When an O atom (neighbours Zn at 1.93 Å (which has 4 O), Zn at 2.00 Å (3 O), In at 2.15 Å (5 O), Zn at 2.45 Å (6 O); 2.92 Å from the defect) at interstitial H (charge -1; as H on metal; nearest metals Zn at 1.6 Å, Zn at 1.8 Å, Zn at 2.5 Å, In at 2.9 Å and Zn at 3.3 Å) in amorphous indium-zinc oxide (1:2 In:Zn) is calculated with DFT-r2SCAN (remark: not checked against measurements; a learned potential made the glass; usually not the lowest form at this charge; without the cell's charged background, about 0.2 eV higher per unit of positive charge; with the core hole its sign may differ), the O 1s XPS binding energy shift (initial-state approximation) referenced to the mean of all O sites in the defect-free film is -0.18 eV and the O 1s binding energy shift in the initial-state approximation, relative to the same atom without the defect is 0.32 eV. When an O atom (bonded to 1 In and 2 Ga; 2.82 Å from the defect) at interstitial H (charge -1; as H on metal; nearest metals Ga at 1.6 Å, Ga at 2.3 Å, Ga at 2.4 Å, Ga at 2.9 Å and In at 3.2 Å) in amorphous In-Ga oxide (In:Ga = 1:5) is calculated with DFT-r2SCAN (remark: not checked against measurements; a learned potential made the glass; usually not the lowest form at this charge; without the cell's charged background, about 0.2 eV higher per unit of positive charge; with the core hole its sign may differ), the O 1s XPS binding energy shift (initial-state approximation) referenced to the mean of all O sites in the defect-free film is -0.51 eV and the O 1s binding energy shift in the initial-state approximation, relative to the same atom without the defect is 0.02 eV. We ran DFT-r2SCAN on an O atom (bonded to 3 In; 3.00 Å from the defect) at an O vacancy (charge 0; the missing O was bonded to 3 In; nearest metals In at 1.8 Å, In at 2.0 Å, In at 2.6 Å, In at 3.5 Å and In at 3.8 Å) in amorphous In$_2$O$_3$ (a-In$_2$O$_3$) (remark: not checked against measurements; a learned potential made the glass; the structure isn't a minimum in HSE06; with the core hole its sign may differ) and found that its O 1s XPS binding energy shift (initial-state approximation) referenced to the mean of all O sites in the defect-free film is -0.07 eV and its O 1s binding energy shift in the initial-state approximation, relative to the same atom without the defect is 0.31 eV. We ran DFT-r2SCAN on an O atom (bonded to 3 In and 1 Zn; 2.61 Å from the defect) at interstitial H (charge -1; as H on metal; nearest metals Zn at 1.7 Å, Zn at 1.8 Å, Zn at 1.9 Å, Ga at 3.5 Å and In at 3.5 Å) in non-crystalline In–Ga–Zn oxide with [In]:[Ga]:[Zn] = 2:1:3 (remark: not checked against measurements; a learned potential made the glass; usually not the lowest form at this charge; includes a lasting rearrangement of the glass; without the cell's charged background, about 0.2 eV higher per unit of positive charge; with the core hole its sign may differ) and found that its O 1s XPS binding energy shift (initial-state approximation) referenced to the mean of all O sites in the defect-free film is -0.07 eV and its O 1s binding energy shift in the initial-state approximation, relative to the same atom without the defect is 0.08 eV.